First-principles data

The (110) surface of PtPd8As2 [C2/m] (11.5 Å film) was studied in HSE06 hybrid DFT, where its density of states within about 0.2 eV of the Fermi level equals 0.427 states/eV per atom. Within HSE06 hybrid DFT, the (001) facet of BaAg₂AlSe₄ [I222] (12.0 Å thick) is found to have a density of states within about 0.2 eV of the Fermi level of 0.220 states/eV per atom. Mg4ScZn5 [P4/mmm] was studied in DFT (PBEsol) (remark: doubtful), where its density of states within about 0.2 eV of the Fermi level equals 0.413 states/eV per atom. Within r2SCAN meta-GGA, the (110) surface of orthorhombic PtSi [Pnma] (7.6 Å film) is found to have a density of states within about 0.2 eV of the Fermi level of 0.325 states/eV per atom. The (010) surface of MgNiIn [Pnma] (10.7 Å film) was studied in rev-vdW-DF2, where its density of states within about 0.2 eV of the Fermi level equals 0.517 states/eV per atom. Within r2SCAN meta-GGA, the (010) facet of MnP-type WP (6.5 Å thick) is found to have a density of states within about 0.2 eV of the Fermi level of 0.515 states/eV per atom. The (110) facet of CuZn₃Ga [Cmcm] (8.1 Å thick) was studied in HSE06 hybrid DFT, where its density of states within about 0.2 eV of the Fermi level equals 0.259 states/eV per atom. Within HSE12s, Y₆PdBi₂ [P-62m] is found to have a density of states within about 0.2 eV of the Fermi level of 1.138 states/eV per atom.